Simulation summary

formula, space group, case, functional, result
copper (Cu), -, "(001) surface slab, approximately 7 Å thick", r2SCAN+D3(BJ), vacuum work function 4.57 eV
fluorite-type platinum dialuminide (111), -, 13.6-Å-thick slab, GGA-PBEsol, mean nearest-neighbour distance 2.521 Å; distance between the top and bottom atomic planes of the slab 11.33 Å; shortest interatomic distance 2.482 Å
Sn5SeTe4, R-3m, -, PET-OMat-S (machine-learned potential), bulk modulus K 40 GPa
GeSiO4, P21, -, GGA-PBEsol, lattice constant a 4.975 Å; lattice constant b 5.014 Å; lattice parameter c 7.020 Å; density 3.123 g/cm3; lattice angle β of the conventional cell 90.22 degrees